crystal  space group  case  functional  remark  result
MoSi2-type Ti2Pd  I4/mmm  Sc substituting for Ti, 1 in 18  MACE-MPA-0 (machine-learned potential)  -  substitution energy 0.26 eV
SmTl  Pm-3m  -  DFT-HSE06  -  net moment 2.91 μB/atom
TiNb3Ga2  -  slab model of the (010) surface, around 13 Å in thickness, indices relative to the ordered structure's axes, outermost Ga exchanged for Zn  DFT-HSE06  -  calculated band gap 0.00 eV
(010) Na6MgSn2 surface  C2/m, no. 12  10.9 Å thick film  DFT-HSE06  doubtful: it includes the strain energy of another functional's geometry  surface energy 0.36 J/m2
CaZn3Ge2  C2/m  -  r²SCAN+SOC  -  density of states within about 0.4 eV of the Fermi level 0.203 states/eV per atom
LiCuIn2S4  I-4, no. 82  neutral missing Li atom (v_Li), relative to the pure elements, supercell of 40 atoms  DFT-r2SCAN  -  defect formation energy 3.17 eV
In2AlN2As  Imm2  (100) surface, 9.2 Å film  DFT-PBEsol  -  surface energy 0.96 J/m2
AgCuTl2Cl6  I4/mmm, no. 139  -  PBEsol+DMFT  -  calculated band gap 0.00 eV
Fe2Co3Ni4  C2/m, no. 12  Mn replacing Ni (Mn_Ni) (next to 5 Co, 2 Fe and 5 Ni), substitution level 1/16  DFT-PBEsol  -  substitution energy 0.38 eV
LuCr4Al8  I4/mmm  neutral Lu-on-Al antisite (12-fold site), 26-atom cell  DFT-PBEsol  doubtful  density of states within about 0.4 eV of the Fermi level 0.776 states/eV per atom; net spin moment of the cell 0.041 μB; largest spin moment on one atom 0.783 μB; spin polarisation near the Fermi level -0.07 %
Li2MnSiO4  Pmn21  Fe substituting for Mn, 1 in 4  RS-DDH  -  calculated gap between filled and empty levels 4.818 eV; net spin moment of the cell 19 μB; largest spin moment on one atom 4.297 μB
PdCuGaO4  Imma, no. 74  neutral Ga on the Cu site (Ga_Cu), relative to the pure elements, supercell of 28 atoms  DFT (LDA)  doubtful: it includes the strain energy of another functional's geometry  defect formation energy -1.93 eV